At the DFT-PBEsol level, MnFe3Pd (I4mm) shows a magnetic moment per atom of 2.19 μB per atom.
At the DFT-PBEsol level, Ni3Cd (I4/mmm) shows a magnetic moment per atom of 0.24 μB per atom.